Simulation summary

compound, space group, case, functional, remark, result
NaBaAgHfSe4, I-4, -, HISS, -, calculated smallest direct gap 2.870 eV; hole effective mass (harmonic mean over directions) 0.651 m₀
V2WC3, Cm, -, PBEsol, -, polycrystalline longitudinal sound velocity 7.846 km s⁻¹; transverse elastic wave velocity in the polycrystal 4.431 km s⁻¹; ΘD (elastic) 693.5 K
MnPt2Ni9, P-3m1, -, AM05, -, mean density of states in a window of roughly ±0.4 eV centred on EF 1.371 states/eV per atom; spin polarisation near the Fermi level -38.95 %; maximum spin magnetic moment on a single atom 3.449 Bohr magnetons
Mo3Ti, Immm, -, EAM (force field), without LO-TO splitting, highest-frequency Γ mode without LO–TO splitting 305 1/cm
LiHTe, Ama2, -, optPBE-vdW, without LO-TO splitting, highest-frequency Γ mode without LO–TO splitting 1986 1/cm
Ge2SSeTe2, Imm2, -, HSE06, -, calculated bandgap 0.0 eV
BiCdCaK2Sb, I2_12_12_1, -, mTASK, -, calculated bandgap 1.9 eV
Cr4MnCdSe8, F-43m, -, HSE06, -, maximum spin magnetic moment on a single atom 4.528 Bohr magnetons
In4As3Bi, P-43m, -, revPBE0, -, calculated smallest direct gap 0.447 eV
BaSrPb2O6, Imm2, -, r2SCAN, -, wavenumber of the lowest-lying optical phonon at the Brillouin zone centre (negative if imaginary) -58.59 1/cm
PdMnFe2, Cmmm, -, PET-OMat-S (machine-learned potential), not the ground state, ΔHf 0.1 eV/atom
AlZn2AuTe4, I-42m, -, LDA, doubtful, average high-frequency dielectric constant 11.71; directionally averaged long-wavelength refractive index 3.423
CaTe, F-43m, at 1.5 GPa, PET-OMat-S+D3(BJ) (machine-learned potential), -, enthalpy relative to the NiAs-type phase 416.2 meV/atom
AlGa3Mg2O8, R3m, -1.5% (0001) biaxial strain, PBEsol, -, V/N 10 Å³ per atom
Ti3RuCd2, P4/mmm, -, PBEsol+SOC, -, mean density of states in a window of roughly ±0.2 eV centred on EF 0.916 states/eV per atom; maximum spin magnetic moment on a single atom 0.592 Bohr magnetons; largest absolute orbital contribution to an atom's magnetic moment 0.014 Bohr magnetons
Zn2Hg3SeTe4, R3m, -, PBEsol, -, V/N 31 Å³ per atom
InMnAgSe3, P1, -, LDA, doubtful: it includes the strain energy of another functional's geometry, ΔHf -0.2 eV/atom
SnLa2MgO6, R-3, +2.4% axial strain in the [0001] direction, HISS, -, wavenumber of the lowest-lying optical phonon at the Brillouin zone centre (negative if imaginary) -62.41 1/cm
Nb2CrMn, Fm-3m, -1% uniaxial strain along [001], PET-OMat-S (machine-learned potential), without LO-TO splitting, highest-frequency Γ mode without LO–TO splitting 258 1/cm
W3Nb5, R32, -, MS-B86bl, -, V/N 17 Å³ per atom
AuAgBa2O4, C2/m, -, HSE06, -, wavenumber of the lowest-lying optical phonon at the Brillouin zone centre (negative if imaginary) 45.51 1/cm
VWNb2C4, P3m1, -, LDA, -, ΔHf -0.2 eV/atom
BiScSe3, P2_1/m, -, r2SCAN, -, calculated bandgap 1.2 eV
Te4As3PCl4, P3m1, -, HSE06+D3, -, calculated bandgap 1.7 eV